DFT results

CsLuSe2 (No. 194); MACE-MPA-0 (machine-learned potential); E_f -1.70 eV atom⁻¹
Ta2NbRu6Pt3 (C2/m), at 4 GPa; SevenNet-0 (machine-learned potential); cell volume per atom 15.0 A^3/atom
PtCoSi (No. 129); DFT (PBEsol) (remark: without LO-TO splitting); top zone-centre optical mode 442 cm⁻¹
Be4Se3O (No. 38); DFT (PBEsol); conduction-band effective mass 0.36 m₀
SnGe3 (No. 115), under biaxial strain of +1% in the (001) plane, other dimensions fixed; HSE06 hybrid DFT; theoretical band-gap energy 0.00 eV
Zr2MoAg (No. 123); r2SCAN meta-GGA; cell volume per atom 19.4 A^3/atom
BeInAlTe3Se (No. 1); DFT (PBEsol); cell volume per atom 28.4 A^3/atom
Cu2CaGeTe4 (No. 121), (100) in-plane biaxial strain of -1.6%; r2SCAN meta-GGA; energy difference ΔE with respect to the unstrained lattice 1.749 meV per atom; mean in-plane normal stress in the tension-positive convention -0.577 GPa
2H-silver aluminium oxide; MS2 (remark: doubtful: it includes the strain energy of another functional's geometry); E_f -2.12 eV atom⁻¹
InGa3NSb3 (Cm); HSE06 hybrid DFT; cell volume per atom 23.0 A^3/atom
Ruddlesden-Popper Sr2TiO4 (I4/mmm), +4.5% shear strain between [100] and [001]; mBEEF; theoretical lowest direct band-gap energy E_dir 2.579 eV
MgYCuP2 (No. 156); PET-MAD-S 1.6 (machine-learned potential); elastic modulus C44 47.86 GPa; ν_VRH 0.231; polycrystalline longitudinal sound velocity 5.813 km/s; polycrystalline transverse sound velocity 3.437 km/s; θD^el 424.3 K
Pt7Sn (No. 225); PET-MAD-S 1.6 (machine-learned potential); E_f -0.20 eV atom⁻¹
CoNi3 (No. 166); PET-OMat-S (machine-learned potential); cell volume per atom 10.8 A^3/atom
CdIn2O4 (P-42m); r2SCAN meta-GGA (remark: without LO-TO splitting); top zone-centre optical mode 615 cm⁻¹
ZrSe (No. 129), in the unit cell of ZrS; DFT (PBEsol) (remark: without LO-TO splitting); top zone-centre optical mode 277 cm⁻¹